Computed values

[PBEsol on r²SCAN geometries] BAs (F-43m), antiphase boundary on (110), after sliding sideways from the ideal structure, with 10×10²⁰ free holes per cm³ (remark: not checked against measurements): fault energy per unit area = 275 mJ/m²
[PBEsol on r²SCAN geometries] SiC (P63mc, no. 186), (6,2) 2SSF on (0001), 4H crystal, layers counted towards the silicon face in Zhdanov notation, 3% elongation along the plane normal, stress kept at that value and its work included in the energy (remark: not checked against measurements): fault energy per unit area = 40.6 mJ/m²
[r2SCAN] Ti (P63/mmc, no. 194), (0001) ESF (remark: not checked against measurements): fault energy per unit area = 490 mJ/m², unrelaxed fault energy = 502 mJ/m²
[HSE06 on r²SCAN geometries] GaN (P63mc, no. 186), (0001) ESF (remark: not checked against measurements): fault energy per unit area = 107 mJ/m²
[r2SCAN] InAs (P63mc, no. 186), cubic stacking band of 4 layers on (0001), both boundaries taken together (remark: not checked against measurements): fault energy per unit area = -59.1 mJ/m², unrelaxed fault energy = -58.0 mJ/m²
[HSE06 on r²SCAN geometries] ScN (Fm-3m), coherent twin boundary through the cations on (111) (remark: not checked against measurements): fault energy per unit area = 1009 mJ/m²
[RPBE on r²SCAN geometries] ISF on (111) in a chemically disordered fcc Cu0.75Zn0.25 alloy, solute atoms not allowed to segregate (remark: the same calculation in r2SCAN missed its lab check): fault energy = -1.5 mJ/m²
[PBEsol on r²SCAN geometries] AlAs (F-43m, no. 216), (111) intrinsic stacking fault, n-type, carrier concentration 2×10²⁰ cm⁻³ (remark: not checked against measurements): fault energy per unit area = 23.7 mJ/m²
[PBEsol on r²SCAN geometries] GaP (P63mc), inversion domain boundary of the type IDB* on (10-10) (remark: not checked against measurements): fault energy per unit area = 240 mJ/m²
[LDA on r²SCAN geometries] Cd (P63/mmc, no. 194), (10-12) CTB, after in-plane rigid-body translation from the ideal configuration (remark: not checked against measurements): fault energy per unit area = 63.5 mJ/m²
[PBEsol on r²SCAN geometries] ISF on (111) in a chemically disordered fcc Ag0.833Zn0.167 alloy, solute atoms not allowed to segregate (remark: the same calculation in r2SCAN missed its lab check): fault energy = 2.4 mJ/m²
[PBEsol on r²SCAN geometries] CdSe (P63mc), extrinsic stacking fault on (0001) (remark: not checked against measurements): fault energy per unit area = -4.7 mJ/m²
[RPBE on r²SCAN geometries] I2-type stacking fault in the (0001) plane of random substitutional hcp Ru0.667W0.333, solute atoms not allowed to segregate (remark: the same calculation in r2SCAN missed its lab check): fault energy = 265 mJ/m²
[r2SCAN] I2 stacking fault on (0001) in a random wurtzite Al0.833Y0.167N alloy, solute atoms not allowed to segregate (remark: this method missed its lab check; one plane may not have kept its fault): fault energy = 323 mJ/m²
[r2SCAN] InN (P63mc, no. 186), IDB* inversion domain boundary on (10-10), p-type, carrier concentration 2×10²⁰ cm⁻³ (remark: not checked against measurements): fault energy per unit area = 209 mJ/m²
[PBEsol on r²SCAN geometries] Ge (P63/mmc, no. 194), I2-type BSF on (0001): fault energy per unit area = -77.6 mJ/m²
[PBEsol on r²SCAN geometries] Cu (Fm-3m, no. 225), (111) ESF (remark: not checked against measurements): fault energy per unit area = 49.2 mJ/m²
[PBEsol on r²SCAN geometries] Zr (P63/mmc, no. 194), I1 stacking fault on (0001), εzz = −3% (z ∥ plane normal), enthalpy at the corresponding fixed σzz (remark: not checked against measurements): fault energy per unit area = 164 mJ/m²
[r2SCAN] InP (F-43m), coherent twin boundary on (111), a rotation twin (remark: not checked against measurements): fault energy per unit area = 9.4 mJ/m², unrelaxed fault energy = 9.6 mJ/m²
[RPBE on r²SCAN geometries] Os (P63/mmc, no. 194), I1 stacking fault on (0001), ε∥ = +2% (biaxial, in-plane, tension positive) (remark: not checked against measurements): fault energy per unit area = 423 mJ/m²
[r2SCAN] ZnTe (F-43m, no. 216), (111) intrinsic stacking fault, 3% tensile strain normal to the plane, including the work done against the constant normal stress (remark: not checked against measurements): fault energy per unit area = 15.4 mJ/m²
[RPBE on r²SCAN geometries] Nb (Im-3m, no. 229), (112) CTB, 2% biaxial in-plane compression, following lateral sliding out of the ideal configuration (remark: not checked against measurements): fault energy per unit area = 248 mJ/m²
[r2SCAN] CdS (F-43m, no. 216), shifted (110) antiphase boundary, after in-plane rigid-body translation from the ideal configuration (remark: not checked against measurements): fault energy per unit area = 352 mJ/m²
[PBEsol on r²SCAN geometries] the I2 stacking fault on (0001) in a random wurtzite Zn0.833Cd0.167O alloy, without segregation (remark: the same calculation in r2SCAN missed its lab check): fault energy = 56.6 mJ/m²
[HSE06 on r²SCAN geometries] intrinsic-type stacking fault lying on (111) in substitutionally disordered ZB-ZnSe0.75Te0.25, solute atoms not allowed to segregate (remark: the same calculation in r2SCAN missed its lab check): fault energy = 14.2 mJ/m²
[r2SCAN] GaSb (F-43m, no. 216), (111) intrinsic stacking fault, p-type, carrier concentration 10×10²⁰ cm⁻³ (remark: not checked against measurements): fault energy per unit area = 45.7 mJ/m²
[RPBE on r²SCAN geometries] the intrinsic stacking fault on (111) in a random fcc Al0.833Zn0.167 alloy, without segregation (remark: the same calculation in r2SCAN missed its lab check): fault energy = 136 mJ/m²
[RPBE on r²SCAN geometries] the intrinsic stacking fault on (111) in a random fcc Al0.917Ge0.083 alloy, without segregation (remark: the same calculation in r2SCAN missed its lab check): fault energy = 87.3 mJ/m²
[r2SCAN] Si (Fd-3m, no. 227), (111) CTB, 2% in-plane biaxial compression (remark: not checked against measurements): fault energy per unit area = 5.4 mJ/m²
[r2SCAN] Cu3Au (Pm-3m, no. 221), (111) SISF, displacement 1/3[-1-12], 3% out-of-plane compression, constant-stress work term included (remark: this method missed its lab check): fault energy per unit area = 72.6 mJ/m²
[RPBE on r²SCAN geometries] ZrN (Fm-3m, no. 225), coherent twin on (111) whose composition plane is an anion layer (remark: not checked against measurements): fault energy per unit area = 955 mJ/m²
[PBEsol on r²SCAN geometries] Ni3Ga (Pm-3m, no. 221), APB on (111), displacement vector 1/2[1-10], after lateral displacement from the ideal structure (remark: the same calculation in r2SCAN missed its lab check): fault energy per unit area = 81.4 mJ/m²